{"formula": "Ge2HfSiN4O2", "sg": "P1", "xc": "SevenNet-l3i5 (machine-learned potential)", "formation energy per atom [eV per atom]": -1.19}
{"formula": "Hf2ZrS6", "sg": "C2/m", "xc": "PBE+rVV10L", "remark": "doubtful: it includes the strain energy of another functional's geometry", "formation energy per atom [eV per atom]": -1.63}
{"formula": "Ga3As2Sb", "sg": "Imm2", "xc": "MACE-MPA-0 (machine-learned potential)", "formation energy per atom [eV per atom]": -0.27}
{"formula": "titanium disulphide (TiS2)", "sg": "Pca21", "xc": "PBE", "formation energy per atom [eV per atom]": -1.12, "observed": "TiS2 (α, P-3m1): formation enthalpy = -97.3 kcal/mol, or -1.41 eV/atom (298 K)"}
{"formula": "K2PtC2", "sg": "P-3m1", "xc": "PBEsol", "formation energy per atom [eV per atom]": -0.03}
{"formula": "MoSi2C3", "sg": "P3m1", "xc": "WC", "formation energy per atom [eV per atom]": 0.10}
{"formula": "thortveitite-type indium pyrosilicate", "xc": "PBEsol+D3(BJ)", "formation energy per atom [eV per atom]": -2.39}
{"formula": "Y2Ga4ScAlN8", "sg": "P3m1", "xc": "revTPSS", "remark": "doubtful: it includes the strain energy of another functional's geometry", "formation energy per atom [eV per atom]": -0.85}
{"formula": "Ti4Al3Si5", "sg": "Cm", "xc": "MACE-MPA-0 (machine-learned potential)", "formation energy per atom [eV per atom]": -0.49}
{"formula": "CsGeBr2Cl", "sg": "Cm", "xc": "SCAN", "remark": "doubtful: it includes the strain energy of another functional's geometry", "formation energy per atom [eV per atom]": -1.43}
{"formula": "PbSiAs2", "sg": "R3m", "xc": "PBE+D3(BJ)", "formation energy per atom [eV per atom]": 0.15}
{"formula": "Mn2SbPSe6", "sg": "R3", "case": "freestanding sheet, 1 layer", "xc": "r2SCAN", "remark": "doubtful: it includes the strain energy of another functional's geometry", "formation energy per atom [eV per atom]": -0.41}
{"formula": "HfTaS2Te2", "sg": "P2/m", "xc": "PET-MAD-S 1.6 (machine-learned potential)", "remark": "doubtful: it includes the strain energy of another functional's geometry", "formation energy per atom [eV per atom]": -1.04}
{"formula": "ZrTiGe2Si2", "sg": "F222", "xc": "PET-OMAD-S (machine-learned potential)", "formation energy per atom [eV per atom]": -0.58}
{"formula": "Si6Sn5Ge", "sg": "P31m", "xc": "PBEsol", "formation energy per atom [eV per atom]": 0.14}
{"formula": "Al2NP", "sg": "P3m1", "xc": "r2SCAN", "remark": "doubtful: it includes the strain energy of another functional's geometry", "formation energy per atom [eV per atom]": -0.84}
{"formula": "LaThW2B8", "sg": "Amm2", "xc": "r2SCAN", "formation energy per atom [eV per atom]": -0.52}
{"formula": "ordered GaP0.5Sb0.5", "sg": "R-3m", "xc": "PET-OMat-S (machine-learned potential)", "formation energy per atom [eV per atom]": -0.01}
{"formula": "In4GaB3Al2Sb10", "sg": "C2", "xc": "r2SCAN", "formation energy per atom [eV per atom]": 0.07}
{"formula": "Ti3CN2", "sg": "I4/mmm", "xc": "PET-MAD-S 1.6 (machine-learned potential)", "formation energy per atom [eV per atom]": -1.71}
{"formula": "Ge2Se3S", "sg": "C2", "xc": "PBE", "remark": "doubtful: it includes the strain energy of another functional's geometry", "formation energy per atom [eV per atom]": -0.26}
{"formula": "NbSn2Se6", "sg": "C2/m", "xc": "PBE+D3(BJ)", "formation energy per atom [eV per atom]": -0.47}
{"formula": "ordered Zr0.5Ti0.5PtTe4", "sg": "P2/m", "xc": "r²SCAN+D3(BJ)", "formation energy per atom [eV per atom]": -0.68}
{"formula": "NbWTe4", "sg": "Cm", "xc": "PET-MAD-S 1.6 (machine-learned potential)", "remark": "doubtful: it includes the strain energy of another functional's geometry", "formation energy per atom [eV per atom]": -0.32}
{"formula": "FeCo3Ni4B4", "sg": "Amm2", "xc": "PBEsol", "formation energy per atom [eV per atom]": -0.32}
{"formula": "hexagonal diplatinum silicide", "xc": "r2SCAN", "formation energy per atom [eV per atom]": -0.64, "observed": "Pt2Si (I4/mmm): formation enthalpy = -213 kJ/mol (298 K)"}
{"formula": "InGa2PAs2", "sg": "Imm2", "xc": "r²SCAN+rVV10", "remark": "doubtful: it includes the strain energy of another functional's geometry", "formation energy per atom [eV per atom]": -0.41}
{"formula": "Nb3N5", "sg": "Cmcm", "xc": "SevenNet-0 (machine-learned potential)", "formation energy per atom [eV per atom]": -0.82}
{"formula": "W2Ti2C3Si", "sg": "P-3m1", "xc": "r2SCAN", "formation energy per atom [eV per atom]": -0.49}
{"formula": "ordered W0.5Mo0.5O3", "sg": "Pm", "xc": "LAK", "remark": "doubtful: it includes the strain energy of another functional's geometry", "formation energy per atom [eV per atom]": -2.25}
{"formula": "SiO2", "sg": "P6222", "xc": "PBEsol", "formation energy per atom [eV per atom]": -2.84, "observed": "SiO2 (phase not stated): formation enthalpy = -217.7 kcal/mol (298 K, crystalline)"}
{"formula": "YTaSi2", "sg": "Pmc21", "xc": "PBE", "remark": "doubtful: it includes the strain energy of another functional's geometry", "formation energy per atom [eV per atom]": -0.53}